DFT results

An ordered monolayer of the alkene C13H27N (Si-H* + R-CH=CH2 → Si-CH2CH2R*, R = 11-aminoundecyl) on 2×1 reconstruction of Si(100) with one H at each end of every dimer (3.38 × 10¹⁴ molecules/cm², 2 per cell) was studied in r2SCAN+rVV10 on rev-vdW-DF2 geometries (remark: this kind of calculation missed its lab check; such changes were mostly too negative), where its change in work function on coating (the step in the vacuum level, with no band bending) equals -1.39 eV.